DFT results

According to PBEsol, Au5CoCu4Bi2 (Cm, no. 8) (remark: not the ground state) has a mean distance from the Au site to its first shell of neighbours of 2.824 Å.

At the r2SCAN level, Ag5Au7Sb4O16 (P2, no. 3) shows a mean distance from the Au site to its first shell of neighbours of 2.600 Å.

According to PBEsol, Au8In2Sb (C2/m, no. 12) has a mean distance from the Au site to its first shell of neighbours of 2.916 Å.

According to PBEsol, Au5Ge (C2/m) has a mean distance from the Au site to its first shell of neighbours of 2.952 Å.